Computed values

DFT (r2SCAN) run on Ag2In2GeS6 (Cc, No. 9) finished: ΔHf = -0.53 eV/atom
DFT (r2SCAN) run on Cu2InAlS4(102) surface (I-4, No. 82) finished: surface formation energy = 0.64 J/m2
r2SCAN+rVV10 run on Mg3ZnS4 (P-43m) finished: incompressibility = 65 GPa
DFT (r2SCAN) run on dihafnium sulfide (Hf2S) (C2/m, No. 12), (001) face (remark: on (001), next to Hf) finished: energy barrier for H2O dissociation from the molecularly adsorbed state (r²SCAN) = 0.34 eV, final-state energy for H2O dissociation onto adjacent sites (r2SCAN) = -2.99 eV, r2SCAN transition-state energy for H2O dissociation = -0.476 eV
DFT (r2SCAN) run on Ba3LaO4 (C2/m) finished: total magnetic moment per atom = 0.00 Bohr magnetons per atom
DFT (r2SCAN) run on Mn3Co3Ga2 (R3m, No. 160) finished: largest site-resolved magnetic moment = 3.41 μ_B, saturation magnetic polarisation Js = 0.74 T, abs(P(EF)) = 56 %, energy change from FM to the most stable non-FM ordering = -108 meV per magnetic atom
G0W0 with spin-orbit coupling run on CdZnTe2 (I-42d, No. 122) finished: computed bandgap energy = 1.83 eV
DFT (PBEsol) run on Co2Te3O8 (C2/c) finished: mean atomic volume = 13.9 A^3/atom